Calculations on RbYBeF₆ [P2₁/m, No. 11] with r2SCAN yield a ΔEf of -3.9 eV per atom.

Calculations on zirconium monophosphide [R3m, No. 160] with r2SCAN yield a ΔEf of -1.5 eV per atom.

Calculations on Dy₂AlSi₂ [Immm, No. 71] with r2SCAN yield a ΔEf of -0.8 eV per atom.

With r2SCAN, we obtain for Zr₄TcOs₃ [P4/mmm, No. 123] a ΔEf of -0.6 eV per atom.

Calculations on SrZnN [P4/nmm, No. 129] with rev-vdW-DF2 yield a ΔEf of -0.5 eV per atom.

Calculations on Zr₂N₂Se [P6₃/mmc, No. 194] with r2SCAN+rVV10 yield a ΔEf of -1.9 eV per atom.

Calculations on Pb2SbCl [P-6m2] with r2SCAN+rVV10 yield a ΔEf of -0.6 eV per atom.

Calculations on Sr₂BeWN₄ [I4̄, No. 82] with r2SCAN yield a ΔEf of -1.0 eV per atom.

With r2SCAN, we obtain for LaB2C6 [Cmmm] a ΔEf of -0.2 eV per atom.

With r2SCAN+rVV10, we obtain for huntite-type YSc₃(BO₃)₄ a ΔEf of -3.3 eV per atom.

Calculations on RbKWO₄ [Cmcm, No. 63] with r2SCAN yield a ΔEf of -2.4 eV per atom.

Calculations on AgPS₃ [C2/m, No. 12] with HSE06+D3 yield a ΔEf of -0.2 eV per atom.